Formula  Symmetry  Functional  Result
Y₄Rh₃  I-43d, #220  revTPSS  density 7.14 g/cm³; states at Fermi level 0.59 per eV per atom
KLi2AgP2O7  C2221  r2SCAN+rVV10  density 3.43 g/cm³; energy above competing phases 23 meV/atom; cohesive energy 4.90 eV/atom
Ni₂AlP  P2₁/c, #14  DFT (r2SCAN)  density 5.97 g/cm³; energy above competing phases 48 meV/atom; cohesive energy 4.63 eV/atom; states at Fermi level 0.28 per eV per atom
MgAl2N2  P63/mmc  DFT (r2SCAN)  density 3.16 g/cm³; energy above competing phases 184 meV/atom; cohesive energy 4.82 eV/atom
InTaF₈  P4/m, #83  r2SCAN+rVV10  density 3.28 g/cm³; cohesive energy 4.84 eV/atom
Sc₂MoN₄  Pnma, #62  DFT (r2SCAN)  density 4.43 g/cm³; energy above competing phases 54 meV/atom; cohesive energy 6.07 eV/atom
CoCd₃  I4/mmm, #139  r2SCAN+rVV10  density 9.20 g/cm³; energy above competing phases 225 meV/atom; cohesive energy 2.02 eV/atom; states at Fermi level 0.34 per eV per atom
TlZn₈Co₁₅S₃₂  R-3m, #166  DFT (r2SCAN)  density 4.86 g/cm³; energy above competing phases 33 meV/atom; cohesive energy 3.81 eV/atom